Calculated properties

crystal; space group; theory; states at the Fermi level [per eV per atom]
Y3MgRu2; P4/mmm, no. 123; r2SCAN; 0.59
BaHfZn4; P6/mmm, no. 191; r2SCAN; 0.55
NiPu2HfS5; Cmc21; r2SCAN; 0.088
La4YS4; I4/m, no. 87; r2SCAN+rVV10; 0.69